Calculated properties

Ti8PdSi2Sb4 (I-42m, No. 121) was studied in r²SCAN, where its electric field gradient Vzz at Ti equals 1.86 ×10²¹ V/m², its EFG asymmetry (Ti) equals 0.99, its unsigned quadrupole coupling constant (QCC) of Ti equals 11.1 MHz, its highest Ti NQR frequency equals 2.13 MHz, its electric field gradient Vzz at Pd equals -0.11 ×10²¹ V/m² and its EFG asymmetry (Pd) equals 0.00.
Within r²SCAN, HfWAl6 (P4/mmm) is found to have an electric field gradient Vzz at Hf of -10.6 ×10²¹ V/m², an EFG asymmetry (Hf) of 0.00, an unsigned quadrupole coupling constant (QCC) of Hf of 863 MHz, a highest Hf NQR frequency of 185 MHz, an electric field gradient Vzz at W of -33.4 ×10²¹ V/m² and an EFG asymmetry (W) of 0.00.
Within r²SCAN, Y2Ru2Zn (Immm, No. 71) is found to have an electric field gradient Vzz at Zn of 8.46 ×10²¹ V/m², an EFG asymmetry (Zn) of 0.54, an unsigned quadrupole coupling constant (QCC) of Zn of 24.9 MHz and a highest Zn NQR frequency of 7.12 MHz.
SrRh2SnBi (P4/nmm) was studied in r²SCAN, where its electric field gradient Vzz at Sr equals 0.85 ×10²¹ V/m², its EFG asymmetry (Sr) equals 0.00, its unsigned quadrupole coupling constant (QCC) of Sr equals 6.30 MHz, its highest Sr NQR frequency equals 1.05 MHz, its electric field gradient Vzz at Sn equals -11.4 ×10²¹ V/m² and its EFG asymmetry (Sn) equals 0.00.